Q: What does r2SCAN on HSE06 geometries give for Mn on Ga's site in zinc-blende GaAs (space group F-43m) (charge 0, spin 2, about C3v symmetry, nucleus: As with 4 Ga at 2.44 to 2.45 Å, 6.21 Å from the atom with the most spin, mean of 6 alike)?
A: The quadrupole coupling eQVzz/h of ⁷⁵As is -5.85 MHz and the net spin on the atom (in its Voronoi cell) is 0.004 electrons.